First-principles data

Crystal & Case & Method & Remark & Reactant adsorption energy (negative if bound) [eV] & ΔE_rxn from isolated reactants to product [eV] & Energy of reaction from isolated reactants to product at the most favorable site sampled [eV] \\
\hline
(101) α-cristobalite SiO2 bearing 4.9 NH2 groups per nm² & etch step (*O)2SiF2 + H2O(g) → (*O)SiF2(OH) + *OH (H2O breaking the Si-O back bond; once the site has reacted with 1 HF), 1.63 nm² surface cell & r2SCAN+rVV10 & not checked against measurements; the surface is metastable, as it has a lower form & -0.50 & 0.02 & -0.43 \\